According to BEEF-vdW, the (010) AlAu$_{2}$ surface (space group Cmc2$_{1}$) (4.4 Å thick film) has a density of states within about 0.2 eV of the Fermi level of 0.328 states/eV per atom.
At the GGA-PBEsol level, the (101) CuPt$_{5}$W$_{4}$ surface (space group P4/mmm) (10.8 Å thick film) shows a density of states within about 0.2 eV of the Fermi level of 0.744 states/eV per atom.
According to GGA-PBEsol, the (100) Zn$_{2}$Pt$_{2}$Ba surface (space group I4/mmm) (4.3 Å thick film) has a density of states within about 0.2 eV of the Fermi level of 0.415 states/eV per atom.
According to DFT-LDA, the (100) NiHfGe$_{2}$ surface (space group Pmn2$_{1}$) (5.8 Å thick film) has a density of states within about 0.2 eV of the Fermi level of 0.491 states/eV per atom.
At the GGA-PBEsol level, the (010) WSb$_{2}$S surface (space group C2/m) (7.9 Å thick film) shows a density of states within about 0.2 eV of the Fermi level of 0.526 states/eV per atom.
According to r²SCAN+rVV10, the (110) Zn$_{2}$Mg$_{3}$Sr$_{4}$ surface (space group C2/m) (4.3 Å thick film) (remark: doubtful) has a density of states within about 0.2 eV of the Fermi level of 0.933 states/eV per atom.
According to DFT-LDA, the (0001) Mg$_{3}$Ba surface (space group P6$_{3}$/mmc) (10.7 Å thick film) has a density of states within about 0.2 eV of the Fermi level of 1.036 states/eV per atom.
At the r²SCAN level, the (110) Zn$_{5}$Cu$_{4}$Pd surface (space group P4/mmm) (4.2 Å thick film) (remark: doubtful) shows a density of states within about 0.2 eV of the Fermi level of 0.369 states/eV per atom.
According to WC, PtLaAs (space group I4$_{1}$md) has a density of states within about 0.2 eV of the Fermi level of 0.482 states/eV per atom.
At the DFT-LDA level, Sc4NS (space group C2/m) shows a density of states within about 0.2 eV of the Fermi level of 0.611 states/eV per atom.
At the r²SCAN level, Ag8Sb (space group I4/mmm) shows a density of states within about 0.2 eV of the Fermi level of 0.256 states/eV per atom.
According to HISS, the (001) TlHg$_{2}$WF$_{6}$ surface (space group Immm) (9.7 Å thick film) has a density of states within about 0.2 eV of the Fermi level of 0.551 states/eV per atom.